At the hybrid DFT (HSE06) level, substitutional N at the O site in amorphous InGaZnO₄ (at an O site originally bonded to Ga at 1.89 Å, Ga at 1.89 Å, In at 2.20 Å) (remark: a learned potential made the glass; not checked against measurements, and a related check on crystals missed; a single hole may be bound too weakly; one site in one model) shows a donor level (+/0) below E_c of 0.70 eV, an acceptor level (0/-) below E_c of 0.60 eV, a donor level (+/0) above E_v of 1.70 eV and an acceptor level (0/-) above E_v of 1.80 eV.